crystal; symmetry; theory; remark; energy of formation [eV per atom]
Mn2CdHgS3Se; Pm; hybrid DFT (HSE06); not the ground state; -0.83
Mg4Zn4S7Se; #156; DFT-LDA; -; -1.14
Ba3Au2Zn2As4; P-3m1; r2SCAN+D4; -; -0.92
BaAuCuZn; #160; hybrid DFT (HSE06); doubtful: it includes the strain energy of another functional's geometry; -0.36
InAl3P2As2; #38; DFT (r2SCAN); -; -0.59
HgSnS2; #123; r2SCAN+rVV10; -; -0.35
RbAgPtF6; #149; DFT-LDA; -; -1.82
BaCaAu2P2; #164; PET-MAD-S 1.6 (machine-learned potential); -; -1.03
Cs2Au2ZnHgTe4; #21; WC; doubtful: it includes the strain energy of another functional's geometry; -0.45
Nb3Cr; #123; hybrid DFT (HSE06); -; 0.30
In4AlAs4Sb; R3m; r2SCAN+D4; -; -0.36
Sr2ZnAl3; #8; hybrid DFT (HSE06); doubtful: it includes the strain energy of another functional's geometry; -0.27
Sn2GePb9; #156; rMS-RPBEl; -; 0.24
InGa4NAs4; #160; PET-MAD-S 1.6 (machine-learned potential); -; -0.34
Sc4AgZn; #123; TPSS; doubtful: it includes the strain energy of another functional's geometry; -0.17
ScIrSi3; #107; hybrid DFT (HSE06); -; -0.71
CuNiSi4; #166; optPBE-vdW; -; 0.03
PbHg4Se2Te3; I-4m2; N12; -; -0.13
TaIr3Al2; P4/mmm; DFT (PBEsol); -; -0.86
SrCu3S2O2; #38; MACE-MPA-0 (machine-learned potential); -; -0.80
Ti3TaGa2C2; #156; PET-MAD-S 1.6 (machine-learned potential); -; -0.84
InBiSe2; #160; RPA@r2SCAN; -; -0.39
W2MoS3Se3; #8; rVV10; -; -0.71
BaIn2O4; #182; hybrid DFT (HSE06); -; -1.77